Calculated properties

Mo3Al [Pm-3n], Ta on the Mo site, chemical potentials bounded by the elemental phases or spontaneous vacancy formation, competing compounds not considered
functional: optB86b-vdW on r2SCAN geometries
remark: not checked against measurements
defect formation energy of dissolved Ta, Mo-rich chemical potentials, bulk Ta reference: -0.10 eV
defect formation energy of dissolved Ta, Al-rich chemical potentials, bulk Ta reference: -0.40 eV